DFT results

Compound	Symmetry	Case	Theory	Result
Tl3NbSe4	I-43m	-	G0W0@r²SCAN	m_e* (G0W0, lightest direction) 1.59 m_0; G₀W₀ conduction-band effective mass in the heavy-mass direction 1.59 m_0
ScAlCO	P3m1	start: r²SCAN, carriers: electrons	G0W0@r²SCAN	m_e* (G0W0, lightest direction) 0.40 m_0; G₀W₀ conduction-band effective mass in the heavy-mass direction 3.18 m_0; assured electron DOS mass m_de from one-shot GW 2.02 m_0; n-type Fermi surface complexity factor N_v*K* from G0W0 6.8; assured n-type complexity factor calculated with G0W0 6.8
tetragonal ZnInGaGeAs4	I-4	start: r²SCAN, carriers: electrons	G0W0@r²SCAN	m_e* (G0W0, lightest direction) 0.05 m_0; G₀W₀ conduction-band effective mass in the heavy-mass direction 0.05 m_0; assured electron DOS mass m_de from one-shot GW 0.05 m_0; n-type Fermi surface complexity factor N_v*K* from G0W0 0.9; assured n-type complexity factor calculated with G0W0 0.9
orthorhombic InSbS3	Pnma	start: r²SCAN, carriers: electrons	G0W0@r²SCAN	m_e* (G0W0, lightest direction) 0.21 m_0; G₀W₀ conduction-band effective mass in the heavy-mass direction 1.92 m_0; assured electron DOS mass m_de from one-shot GW 0.91 m_0; n-type Fermi surface complexity factor N_v*K* from G0W0 2.7; assured n-type complexity factor calculated with G0W0 2.7
rhombohedral NaSc2AsS2	R-3m	start: r²SCAN, carriers: electrons	G0W0@r²SCAN	m_e* (G0W0, lightest direction) 0.39 m_0; G₀W₀ conduction-band effective mass in the heavy-mass direction 2.39 m_0; assured electron DOS mass m_de from one-shot GW 1.86 m_0; n-type Fermi surface complexity factor N_v*K* from G0W0 6.4; assured n-type complexity factor calculated with G0W0 6.4
TlYSe4	I4/mcm	start: r²SCAN, carriers: electrons	G0W0@r²SCAN	m_e* (G0W0, lightest direction) 0.31 m_0; G₀W₀ conduction-band effective mass in the heavy-mass direction 1.32 m_0; assured electron DOS mass m_de from one-shot GW 1.61 m_0; n-type Fermi surface complexity factor N_v*K* from G0W0 7.5; assured n-type complexity factor calculated with G0W0 7.5
tetragonal Hg2GeTe4	I-4	start: r²SCAN, carriers: electrons	G0W0@r²SCAN	m_e* (G0W0, lightest direction) 0.08 m_0; G₀W₀ conduction-band effective mass in the heavy-mass direction 0.10 m_0; assured electron DOS mass m_de from one-shot GW 0.08 m_0; n-type Fermi surface complexity factor N_v*K* from G0W0 0.9; assured n-type complexity factor calculated with G0W0 0.9
cubic ZnGeF6	Fm-3m	start: r²SCAN, carriers: electrons	G0W0@r²SCAN	m_e* (G0W0, lightest direction) 0.48 m_0; G₀W₀ conduction-band effective mass in the heavy-mass direction 0.48 m_0; assured electron DOS mass m_de from one-shot GW 0.48 m_0; n-type Fermi surface complexity factor N_v*K* from G0W0 1; assured n-type complexity factor calculated with G0W0 1
rhombohedral Cs2PbCdBr3Cl3	R3	start: r²SCAN, carriers: both	G0W0@r²SCAN	m_e* (G0W0, lightest direction) 0.40 m_0; G₀W₀ conduction-band effective mass in the heavy-mass direction 0.42 m_0; assured electron DOS mass m_de from one-shot GW 0.58 m_0; n-type Fermi surface complexity factor N_v*K* from G0W0 3; assured n-type complexity factor calculated with G0W0 1.5; G0W0 hole effective mass along the lightest direction 0.60 m_0
AgHg2AlTe4	I-42m	start: r²SCAN, carriers: electrons	G0W0@r²SCAN	m_e* (G0W0, lightest direction) 0.07 m_0; G₀W₀ conduction-band effective mass in the heavy-mass direction 0.08 m_0; assured electron DOS mass m_de from one-shot GW 0.07 m_0; n-type Fermi surface complexity factor N_v*K* from G0W0 0.9; assured n-type complexity factor calculated with G0W0 0.9